Simulation summary

formula & space group & case & theory & remark & d(Mo–Si) of the most stretched bond at shear strain γ = 17.5% [Å] & d(Mo–Si) of the most stretched bond at shear strain γ = 19.2% [Å] & d(Mo–Si) of the most stretched bond at shear strain γ = 21% [Å] \\
\hline
moly disilicide & I4/mmm, no. 139 & C11b structure, (011)[100] shear, all other stress components relaxed & DFT (r2SCAN) & past the first instability in r2SCAN & 2.934 & 3.004 & 3.089 \\